an orthorhombic GeSi5(0 1 0) slab (space group Imm2) (11.6 Å film, hydrogen-capped) was studied in r²SCAN, where its ionization potential (IP) equals 4.71 eV.
Within GGA-PBE, a tetragonal titanium disulphide(1 1 0) slab (space group I-42d) (7.6 Å film) (remark: doubtful: the cells may differ in a second way, such as a distortion that only some of them made, so their differences needn't come from the stated change) is found to have an ionization potential (IP) of 6.69 eV.
A sheet of GeBiSbSe4 (space group R3m) (1 layer) was studied in r2SCAN+rVV10 (remark: doubtful), where its ionization potential (IP) equals 5.92 eV.
a trigonal B4N3P(11-20) slab (space group P3m1) (6.7 Å film) was studied in r²SCAN, where its ionization potential (IP) equals 4.81 eV.
The (0 0 1) surface plane of reidite (zirconium(IV) silicate) (13.1 Å film) was studied in GGA-PBE, where its ionization potential (IP) equals 7.55 eV.
Within GGA-PBE, a trigonal GeSi3(11-20) slab (space group P3m1) (5.8 Å film, hydrogen-capped) is found to have an ionization potential (IP) of 5.16 eV.
A sheet of Hf4TiSnS12 (space group P-1) (1 layer) was studied in rev-vdW-DF2, where its ionization potential (IP) equals 6.51 eV.
Within PBE+SOC, a two-dimensional structure of SnGeC2 is found to have an ionization potential (IP) of 4.64 eV.
a rhombohedral Tl6TeO6(0001) slab (space group R-3) (11.2 Å film) was studied in r²SCAN, where its ionization potential (IP) equals 4.55 eV.
Within GGA-PBE, a cubic thallium arsenide TlAs(1 1 0) slab (space group F-43m) (9.0 Å film) is found to have an ionization potential (IP) of 4.68 eV.
a 4H-zinc monoselenide(10-10) slab (6.9 Å film) was studied in HSE06@PBE, where its ionization potential (IP) equals 6.32 eV. As measured, ZnSe (F-43m) has an ionisation energy of 6.82 eV (vacuum-cleaved surface).
A two-dimensional structure of hexagonal boron monophosphide (space group P6_3/mmc) (3 layers) was studied in HSE, where its ionization potential (IP) equals 5.47 eV.